Simulation summary

[r²SCAN+rVV10] clean Si(001) 2×1, reaction Ga (adatom) + Si (top layer) → Ga (top layer) + Si (adatom) (incorporation of an adatom), surface cell area 2.36 nm²: mean length of the Ga atom's bonds to the host (as an adatom) = 2.60 Å, mean length of the Ga atom's bonds to the host (in the top layer) = 2.38 Å